Calculated properties

[r²SCAN] LiBO2 (I-42d): bulk modulus = 172 GPa